r²SCAN gives Cs2PbBrI3 in Immm a longest center-to-vertex distance in the Br coordination polyhedron of 2.967 Å.
HSE predicts that Br2CsFSn in P21/m (P = 1.5 GPa) has a longest center-to-vertex distance in the Br coordination polyhedron of 2.974 Å and a volumetric strain of -9.443 %.
r²SCAN gives RbCdClBr2 in P21/m (-0.75% biaxial strain in the (001) plane) a longest center-to-vertex distance in the Br coordination polyhedron of 2.907 Å and an out-of-plane strain ε_⊥ for the (001) orientation of 0.783 %.
r2SCAN+rVV10 gives BrClGe in C2/m (P = 4 GPa) a longest center-to-vertex distance in the Br coordination polyhedron of 3.050 Å and a volumetric strain of -15.80 %.
r²SCAN gives Ba2Br5 in Ibam (biaxially strained by -2.25% in the (001) plane) a longest center-to-vertex distance in the Br coordination polyhedron of 3.849 Å and an out-of-plane strain ε_⊥ for the (001) orientation of 0.988 %.
HSE predicts that Br4InNa2Tl in P2/m (+1.5% strain applied along the [100] axis) has a longest center-to-vertex distance in the Br coordination polyhedron of 3.349 Å and an average strain perpendicular to the loading direction of -0.464 %.
r²SCAN gives Na2GeBr2Cl2 in Cmmm (+1% uniaxial strain along [010]) a longest center-to-vertex distance in the Br coordination polyhedron of 3.003 Å and an average strain perpendicular to the loading direction of -0.158 %.
HSE predicts that Br2CdCl2K2 in C2/m (biaxially strained by -0.75% in the (001) plane) has a longest center-to-vertex distance in the Br coordination polyhedron of 2.869 Å and an out-of-plane strain ε_⊥ for the (001) orientation of 0.681 %.
r2SCAN+rVV10 predicts that Br3OW in C2/m (+2% strain applied along the [100] axis) has a longest center-to-vertex distance in the Br coordination polyhedron of 2.642 Å.
r2SCAN+D3(BJ) gives Ca2PbBr6 in C2/m (+2.4% biaxial strain in the (001) plane) a longest center-to-vertex distance in the Br coordination polyhedron of 3.046 Å and an out-of-plane strain ε_⊥ for the (001) orientation of -1.818 %.
HSE06+D3 gives H5NBr2 in Imm2 a longest center-to-vertex distance in the Br coordination polyhedron of 2.054 Å.